| compound | case | theory | remark | ν̃_harm [cm-1] |
|---|---|---|---|---|
| OH-terminated α-cristobalite SiO₂(101) with 4.9 single Si-OH groups per nm² | band of the Si-O stretch of OH bonded to Mg and Si (one mode per cell) at the reacting site after the step O-SiMe3* + MgCp2 → O-Mg(C5H5)* + Si(C5H5)Me3 (earlier: SiMe3(NMe2) binds at O-H and loses NMe2 as HNMe2), supercell cross-section 1.6 nm² | DFT-PBEsol | such values missed their lab check in r2SCAN+rVV10; the product may have lower forms | 835 |